Simulation summary

ordered TiTa2.5Nb2.5 in C2/m, #12 was studied in r²SCAN, where its V/N equals 17.9 A^3/atom.